Calculated properties

[rev-vdW-DF2//r2SCAN+rVV10] OH-terminated α-cristobalite SiO2(101) (4.9 single silanols/nm²), etch step (*O)3Si(OH) + HF(g) + HF(g) → (*O)3SiF + HF(g) + H2O(g) (HF replacing OH, with a second HF as the proton's relay), surface unit cell of 1.63 nm² (remark: r2SCAN+rVV10 missed its lab check on barriers): activation energy Ea, referenced to the adsorbed state = 0.92 eV